Calculated properties

According to DFT-LDA, Mo3TiS5Se3 (P3m1, #156) has a density of states within about 0.4 eV of the Fermi level of 0.202 states/eV per atom.

According to r2SCAN meta-GGA, AlCo6P4 (P-6m2) has a density of states within about 0.4 eV of the Fermi level of 0.580 states/eV per atom.

At the DFT-LDA level, Ta2W2Ge3Si5 (Pm, #6) (+3.6% [001] uniaxial strain) shows a density of states within about 0.4 eV of the Fermi level of 0.258 states/eV per atom.

According to DFT (PBEsol), MnFePtCo (P4mm, #99) (-2.4% equibiaxial strain in (100)) (remark: doubtful) has a density of states within about 0.4 eV of the Fermi level of 0.965 states/eV per atom, a largest spin moment on one atom of 3.128 μB, an energy relative to the unstrained cell of 14.23 meV/atom and a mean in-plane stress, positive in tension of -7.242 GPa.

At the DFT (PBEsol) level, Hf3TiNb2N6 (P-3m1, #164) (+0.75% equibiaxial strain in (0001)) shows a density of states within about 0.4 eV of the Fermi level of 0.364 states/eV per atom, an energy relative to the unstrained cell of 1.797 meV/atom and a mean in-plane stress, positive in tension of 3.655 GPa.

According to DFT (PBEsol), NaMg14Nb (P-6m2, #187) (+3% (11-20) biaxial strain, out-of-plane dimension fixed) has a density of states within about 0.4 eV of the Fermi level of 0.570 states/eV per atom and a mean in-plane stress, positive in tension of 2.386 GPa.

At the DFT (PBEsol) level, TaVS5 (C2/m, #12) shows a density of states within about 0.4 eV of the Fermi level of 0.552 states/eV per atom.

According to DFT (PBEsol), NiPd (P4mm, #99) has a density of states within about 0.4 eV of the Fermi level of 1.469 states/eV per atom, a spin polarisation near the Fermi level of -54.65 %, a largest spin moment on one atom of 0.787 μB and an energy relative to the P4/mmm order with 22% unlike pairs of -3.118 meV/atom.

According to DFT (PBE), Hf2TaNbC4 (Imma, #74) (ordered, space group Imma, 46% unlike pairs) has a density of states within about 0.4 eV of the Fermi level of 0.290 states/eV per atom and an energy relative to the P2/m order of -0.082 meV/atom.

In experiments on unstrained Mn2Sb (P4/nmm), the ordered moment is 3.9 μB (for Mn, site II, neutron diffraction). According to DFT (PBE), tetragonal Mn2Sb (P4/nmm, #129) (-2.4% equibiaxial strain in (001)) has a density of states within about 0.4 eV of the Fermi level of 0.822 states/eV per atom, a largest spin moment on one atom of 3.148 μB, an energy relative to the unstrained cell of 10.79 meV/atom and a mean in-plane stress, positive in tension of -4.708 GPa.

At the DFT-LDA level, Fe5Co6Pt (Pmmm, #47) (sheared by +3.6% between the [100] and [001] axes) shows a density of states within about 0.4 eV of the Fermi level of 1.055 states/eV per atom, a spin polarisation near the Fermi level of -36.49 %, a largest spin moment on one atom of 2.585 μB, an energy relative to the unstrained cell of 6.218 meV/atom and a shear stress of 5.075 GPa.

According to r2SCAN+rVV10, Hf2TiNbO8 (Cm, #8) (remark: doubtful) has a density of states within about 0.4 eV of the Fermi level of 0.244 states/eV per atom and a spin polarisation near the Fermi level of 42.30 %.

According to r2SCAN+SOC, HfTi3Nb2N6 (P3m1, #156) has a density of states within about 0.4 eV of the Fermi level of 0.409 states/eV per atom.

According to DFT (PBEsol), Hf4AuAgAl6 (C2/m, #12) has a density of states within about 0.4 eV of the Fermi level of 0.649 states/eV per atom.

According to RPBE, HfTa2Nb3C6 (Cm) has a density of states within about 0.4 eV of the Fermi level of 0.319 states/eV per atom.

At the PBE+D3(BJ) level, TaMo3S8 (P-6m2, #187) (+3% [0001] uniaxial strain) shows a density of states within about 0.4 eV of the Fermi level of 0.173 states/eV per atom, an energy relative to the unstrained cell of 2.644 meV/atom and a uniaxial stress, positive in tension of 1.476 GPa.

At the rev-vdW-DF2 level, In6Sb5N (P31m, #157) (-1.2% equibiaxial strain in (0001)) shows a density of states within about 0.4 eV of the Fermi level of 0.108 states/eV per atom.

At the PBE+D3(BJ) level, Mo3ReS8 (Imm2, #44) (+0.75% [100] uniaxial strain) shows a density of states within about 0.4 eV of the Fermi level of 0.249 states/eV per atom, an energy relative to the unstrained cell of 0.480 meV/atom and a uniaxial stress, positive in tension of 1.234 GPa.

According to DFT (PBEsol), Rh2P (Pnma, #62) (remark: doubtful) has a density of states within about 0.4 eV of the Fermi level of 0.640 states/eV per atom.

At the DFT (PBEsol) level, TaSi5C6 (P3m1, #156) (-2.4% (11-20) biaxial strain, out-of-plane dimension fixed) shows a density of states within about 0.4 eV of the Fermi level of 0.180 states/eV per atom, an energy relative to the unstrained cell of 22.94 meV/atom and a mean in-plane stress, positive in tension of -14.53 GPa.

At the vdW-DF-C09 level, Ca3LaTaAl3O12 (Amm2, #38) shows a density of states within about 0.4 eV of the Fermi level of 0.240 states/eV per atom.

At the DFT (PBEsol) level, Au10SnBi (C2) (+0.8% uniaxial strain along [100]) shows a density of states within about 0.4 eV of the Fermi level of 0.308 states/eV per atom.

According to r2SCAN+D3(BJ), Sr3ZrRuO7 (I4mm, #107) has a density of states within about 0.4 eV of the Fermi level of 0.175 states/eV per atom, a spin polarisation near the Fermi level of -85.66 % and a largest spin moment on one atom of 1.191 μB.

According to LDA (VWN), CoNi3Si8 (P4/mmm) has a density of states within about 0.4 eV of the Fermi level of 0.201 states/eV per atom.

At the r2SCAN meta-GGA level, Pt2Ge (Pnma, #62) shows a density of states within about 0.4 eV of the Fermi level of 0.227 states/eV per atom.

At the LAK level, SnSi2 (C2/m, #12) shows a density of states within about 0.4 eV of the Fermi level of 0.096 states/eV per atom.

According to DFT (PBE), simple cubic Ge has a density of states within about 0.4 eV of the Fermi level of 0.485 states/eV per atom and a highest zone-centre vibration of the computed cell of 138.6 cm⁻¹.

According to r2SCAN meta-GGA, In4Ga2As3Sb3 (Amm2) (at 3 GPa) has a density of states within about 0.4 eV of the Fermi level of 0.271 states/eV per atom.

According to PBE+D3(BJ), W3NbS7Se (P3m1, #156) (-1% equibiaxial strain in (0001)) has a density of states within about 0.4 eV of the Fermi level of 0.191 states/eV per atom, an energy relative to the unstrained cell of 3.342 meV/atom and a mean in-plane stress, positive in tension of -2.865 GPa.

According to DFT (PBEsol), Zn3O4 (Fd-3m, #227) (-1.2% equibiaxial strain in (111)) has a density of states within about 0.4 eV of the Fermi level of 0.806 states/eV per atom, an energy relative to the unstrained cell of 2.622 meV/atom and a mean in-plane stress, positive in tension of -3.123 GPa.

According to optB88-vdW, NbW3Se6Te2 (Pm, #6) (uniaxially strained by +1.6% along [010], zero transverse strain) (remark: doubtful) has a density of states within about 0.4 eV of the Fermi level of 0.272 states/eV per atom.

According to r2SCAN meta-GGA, HfTaO4 (P21/c) (remark: doubtful) has a density of states within about 0.4 eV of the Fermi level of 0.450 states/eV per atom.